crystal & space group & case & method & remark & result & experimental value \\
\hline
AlGaInSb₃ & P3m1 & - & PET-OMat-S (machine-learned potential) & - & lowest optical phonon at the zone centre (negative if imaginary) 23.59 cm⁻¹ & - \\
WS2 & P63/mmc & - & DFT-LDA & - & lowest optical phonon at the zone centre (negative if imaginary) 36.75 cm⁻¹ & - \\
ZnCl₂ & R-3m & - & PBE+D3(BJ) & - & lowest optical phonon at the zone centre (negative if imaginary) 119.6 cm⁻¹; mean electronic relative permittivity 3.561; long-wavelength refractive index (mean over directions) 1.887; birefringence (extraordinary less ordinary index) -0.192 & ZnCl2 (phase not stated): refractive index = 1.69 \\
LaGeNO₂ & Pmma & - & GGA-PBE & - & lowest optical phonon at the zone centre (negative if imaginary) -192.2 cm⁻¹ & - \\
ScGaAl2N4 & P-42m & +1.6% biaxial strain in the (001) plane & GGA-PBEsol & - & lowest optical phonon at the zone centre (negative if imaginary) 203.5 cm⁻¹; mean electronic relative permittivity 5.737 & - \\
Co₂Li₉Ba & P6/mmm & - & MACE-MPA-0 (machine-learned potential) & - & lowest optical phonon at the zone centre (negative if imaginary) 44.61 cm⁻¹ & - \\
1T-NbTe₂ & P-3m1 & (0001) biaxial strain, ε = +3% & optB86b-vdW & - & lowest optical phonon at the zone centre (negative if imaginary) 108.2 cm⁻¹ & - \\
GaInSSe & P-6m2 & - & PBE+D3(BJ) & - & lowest optical phonon at the zone centre (negative if imaginary) 18.36 cm⁻¹ & - \\
InAl₂AsBi₂ & Cm & with the lattice vectors of InAl₂AsSb₂ & PET-MAD-S 1.6 (machine-learned potential) & - & lowest optical phonon at the zone centre (negative if imaginary) 36.42 cm⁻¹ & - \\
AlY₇N₈ & Cm & - & MACE-MPA-0+D3(BJ) (machine-learned potential) & - & lowest optical phonon at the zone centre (negative if imaginary) 69.73 cm⁻¹ & - \\
wurtzite CuCl & - & (0001) biaxial strain, ε = -0.5% & PW91 & - & lowest optical phonon at the zone centre (negative if imaginary) 41.78 cm⁻¹ & - \\
AlB₃N₂P₂ & Amm2 & - & PET-MAD-S 1.6 (machine-learned potential) & - & lowest optical phonon at the zone centre (negative if imaginary) 216.6 cm⁻¹ & - \\
Ba2PbHf3O9 & P4/mmm & - & MACE-MPA-0 (machine-learned potential) & - & lowest optical phonon at the zone centre (negative if imaginary) -74.25 cm⁻¹ & - \\
Mn2FeCo & P4/mmm & - & SevenNet-l3i5 (machine-learned potential) & doubtful: it relaxed to a cell whose proportions differ from the given one's by over 8% & lowest optical phonon at the zone centre (negative if imaginary) 173.9 cm⁻¹ & - \\
GaIn₃N₄ & Cm & - & GGA-PBEsol & - & lowest optical phonon at the zone centre (negative if imaginary) 84.55 cm⁻¹ & - \\
Mo₂Zr₂C₃Si & P6₃mc & - & PET-MAD-S 1.6 (machine-learned potential) & - & lowest optical phonon at the zone centre (negative if imaginary) 58.71 cm⁻¹ & - \\
AlInAsP & Pmm2 & with the lattice vectors of InGaAsP & DFT-LDA & - & lowest optical phonon at the zone centre (negative if imaginary) 78.82 cm⁻¹ & - \\
w-BN & P6₃mc & (0001) biaxial strain, ε = -1.5% & GFN1-xTB (tight binding) & - & lowest optical phonon at the zone centre (negative if imaginary) 459.1 cm⁻¹ & - \\
ZrCl₄ & P2/c & - & PBE+D3(BJ) & - & lowest optical phonon at the zone centre (negative if imaginary) 42.53 cm⁻¹; mean electronic relative permittivity 3.372; long-wavelength refractive index (mean over directions) 1.836 & - \\
Al2SbAs & P-4m2 & - & DFT-LDA & - & lowest optical phonon at the zone centre (negative if imaginary) 76.96 cm⁻¹ & - \\
ZrHfSSe₃ & P3m1 & (0001) biaxial strain, ε = +1.5% & PBE+D3(BJ) & - & lowest optical phonon at the zone centre (negative if imaginary) 26.58 cm⁻¹ & - \\
Sn₃Si₅ & Cmm2 & - & PET-OMat-S (machine-learned potential) & - & lowest optical phonon at the zone centre (negative if imaginary) 55.33 cm⁻¹ & - \\
InCuAgPd₃ & P3m1 & - & MACE-MPA-0 (machine-learned potential) & - & lowest optical phonon at the zone centre (negative if imaginary) 73.59 cm⁻¹ & - \\
Pb2TiMoO6 & Fm-3m & - & SevenNet-l3i5 (machine-learned potential) & - & lowest optical phonon at the zone centre (negative if imaginary) -125.5 cm⁻¹ & - \\